First-principles data

According to r2SCAN, Pd diffusion via vacancies in hafnium(III) nitride in Fm-3m (occupying the Hf lattice site, associated with a missing Hf atom) (remark: not checked against measurements; activation energies built on it missed their lab check) has an activation energy for migration in three dimensions of 3.13 eV and an energy of the highest solute–vacancy exchange transition state above the lowest-energy solute–vacancy pair of 0.27 eV. According to harmonic transition-state theory on RPBE//rev-vdW-DF2, the formation of CH3* and OH* from CH3OH* on iridium (111) precovered with CO at an areal density of 7.8 × 10¹⁴ cm⁻² (surface cell area 1.03 nm²) (remark: the layer rearranges into a higher form than its reference, and a lower one may exist; a lower path, on which other bonds change too, may exist; the reactant is unbound in this method, so this means little) has a 200 °C forward rate constant, log10(k/s⁻¹) of -12.1, a 300 °C forward rate constant, log10(k/s⁻¹) of -7.7 and a 400 °C forward rate constant, log10(k/s⁻¹) of -4.6. At the PBEsol (partly with r2SCAN force constants) + T-matrix level, Mg on Ga's site in wurtzite GaN in P63mc (charge -1) (remark: not checked against measurements; the defect's scattering is probably a little low; a charged defect's resonance can depend on the cell's size) shows a lowest phonon scattering resonance frequency (sharp or broad) from phase-shift analysis of 7.3 THz. According to ωB97M-V/SMD//B3LYP-D4 with 12 explicit outer waters, the aqueous reaction [TaO(OH)4(H2O)]⁻ + C9H7NO → [TaO(C9H6NO)(OH)3]⁻ + 2 H2O (ligand, in any protonation state: 8-hydroxyquinolinate) (remark: not checked against measurements, and ωB97M-V/SMD's mean absolute error on binding constants is 2.5 log units) has a log10 equilibrium constant (25 °C) of 10.1 and a standard reaction free energy ΔG° at 25 °C of -57.4 kJ/mol.